Th2Ga4Al3 intermetallic (Cmce) by the bands' velocities (r2SCAN, with PBEsol's spin-orbit correction) → plasma energy ħω_p calculated with r2SCAN, including any SOC shift 3.74 eV
Ge2Te3 (P-3m1) by the bands' velocities (r2SCAN, with PBEsol's spin-orbit correction) → plasma energy ħω_p calculated with r2SCAN, including any SOC shift 4.29 eV
indium tin oxide (InSnO2) (R-3m) by the bands' velocities (r2SCAN, with PBEsol's spin-orbit correction) → plasma energy ħω_p calculated with r2SCAN, including any SOC shift 5.70 eV
calcium platinum mercury phosphide (Ca2Pt7HgP3) (I-4m2) by the bands' velocities (r2SCAN, with PBEsol's spin-orbit correction) → plasma energy ħω_p calculated with r2SCAN, including any SOC shift 2.32 eV
HfVIr intermetallic (Imma) by the bands' velocities (r2SCAN, with PBEsol's spin-orbit correction) → plasma energy ħω_p calculated with r2SCAN, including any SOC shift 3.85 eV
BaIrIn4 (Pmma) by the bands' velocities (r2SCAN, with PBEsol's spin-orbit correction) → plasma energy ħω_p calculated with r2SCAN, including any SOC shift 3.11 eV
scandium zirconium antimonide (ScZr2Sb) (Cmcm) by the bands' velocities (r2SCAN, with PBEsol's spin-orbit correction) → plasma energy ħω_p calculated with r2SCAN, including any SOC shift 2.62 eV
HfTa3Ga2 intermetallic (Fmm2) by the bands' velocities (r2SCAN, with PBEsol's spin-orbit correction) → plasma energy ħω_p calculated with r2SCAN, including any SOC shift 3.57 eV
Sc4AsTe3 (Cmmm) by the bands' velocities (r2SCAN, with PBEsol's spin-orbit correction) → plasma energy ħω_p calculated with r2SCAN, including any SOC shift 2.94 eV
Ta4W3Ru intermetallic (Pmmm) by the bands' velocities (r2SCAN, with PBEsol's spin-orbit correction) → plasma energy ħω_p calculated with r2SCAN, including any SOC shift 5.42 eV
strontium tantalum oxide (Sr3Ta4O12) (Im-3) by the bands' velocities (r2SCAN, with PBEsol's spin-orbit correction) → plasma energy ħω_p calculated with r2SCAN, including any SOC shift 3.67 eV
zirconium palladium antimonide (ZrPdSb) (Pnma) by the bands' velocities (r2SCAN, with PBEsol's spin-orbit correction) → plasma energy ħω_p calculated with r2SCAN, including any SOC shift 2.44 eV
hafnium niobium nitride (Hf4NbN4) (I4/m) by the bands' velocities (r2SCAN, with PBEsol's spin-orbit correction) → plasma energy ħω_p calculated with r2SCAN, including any SOC shift 3.74 eV
Th5Sc3 intermetallic (Cmmm), spin-orbit: if heavy by the bands' velocities (r2SCAN, with PBEsol's spin-orbit correction) → plasma energy ħω_p calculated with r2SCAN, including any SOC shift 3.07 eV
zirconium rhenium silicide (ZrReSi) (P-62m), spin-orbit: if heavy by the bands' velocities (r2SCAN, with PBEsol's spin-orbit correction) → plasma energy ħω_p calculated with r2SCAN, including any SOC shift 2.17 eV
tantalum vanadium silicide (Ta2V3Si) (P63/mmc) by the bands' velocities (r2SCAN, with PBEsol's spin-orbit correction) → plasma energy ħω_p calculated with r2SCAN, including any SOC shift 3.23 eV
Sr2PtZn3 intermetallic (Fmmm) by the bands' velocities (r2SCAN, with PBEsol's spin-orbit correction) → plasma energy ħω_p calculated with r2SCAN, including any SOC shift 4.28 eV
SrAu4Zn6 (P-6m2) by the bands' velocities (r2SCAN, with PBEsol's spin-orbit correction) → plasma energy ħω_p calculated with r2SCAN, including any SOC shift 5.25 eV
hafnium nitride (Hf2N) (Pnnm) by the bands' velocities (r2SCAN, with PBEsol's spin-orbit correction) → plasma energy ħω_p calculated with r2SCAN, including any SOC shift 3.90 eV
TaIr8 intermetallic (I4/mmm) by the bands' velocities (r2SCAN, with PBEsol's spin-orbit correction) → plasma energy ħω_p calculated with r2SCAN, including any SOC shift 4.96 eV
Zr4AuIn3 intermetallic (P4/mmm), spin-orbit: if heavy by the bands' velocities (r2SCAN, with PBEsol's spin-orbit correction) → plasma energy ħω_p calculated with r2SCAN, including any SOC shift 3.76 eV
bismuth scandium telluride (BiSc3Te2) (P63/mmc), spin-orbit: if heavy by the bands' velocities (r2SCAN, with PBEsol's spin-orbit correction) → plasma energy ħω_p calculated with r2SCAN, including any SOC shift 2.73 eV
YPd5Sn (P4/mmm) by the bands' velocities (r2SCAN, with PBEsol's spin-orbit correction) → plasma energy ħω_p calculated with r2SCAN, including any SOC shift 4.00 eV
ordered Hf0.125Zr0.875 (P-6m2), spin-orbit: if heavy by the bands' velocities (r2SCAN, with PBEsol's spin-orbit correction) → plasma energy ħω_p calculated with r2SCAN, including any SOC shift 3.81 eV
Ni3Ti-type HfPd3 by the bands' velocities (r2SCAN, with PBEsol's spin-orbit correction) → plasma energy ħω_p calculated with r2SCAN, including any SOC shift 2.76 eV
Y2Hf2N3 (C2/m) by the bands' velocities (r2SCAN, with PBEsol's spin-orbit correction) → plasma energy ħω_p calculated with r2SCAN, including any SOC shift 2.56 eV
titanium tantalum nitride (TiTaN) (P3m1) by the bands' velocities (r2SCAN, with PBEsol's spin-orbit correction) → plasma energy ħω_p calculated with r2SCAN, including any SOC shift 3.21 eV
AsTe2Zr2 (R-3m), spin-orbit: if heavy by the bands' velocities (r2SCAN, with PBEsol's spin-orbit correction) → plasma energy ħω_p calculated with r2SCAN, including any SOC shift 3.37 eV
TaAl2 (I41/amd), spin-orbit: if heavy by the bands' velocities (r2SCAN, with PBEsol's spin-orbit correction) → plasma energy ħω_p calculated with r2SCAN, including any SOC shift 2.78 eV
hafnium gallium carbide (Hf2GaC) (P63/mmc) by the bands' velocities (r2SCAN, with PBEsol's spin-orbit correction) → plasma energy ħω_p calculated with r2SCAN, including any SOC shift 4.18 eV
lanthanum telluride (LaTe) (P63/mmc), spin-orbit: if heavy by the bands' velocities (r2SCAN, with PBEsol's spin-orbit correction) → plasma energy ħω_p calculated with r2SCAN, including any SOC shift 3.00 eV
Mg3Ir2In2 intermetallic (R-3m) by the bands' velocities (r2SCAN, with PBEsol's spin-orbit correction) → plasma energy ħω_p calculated with r2SCAN, including any SOC shift 4.61 eV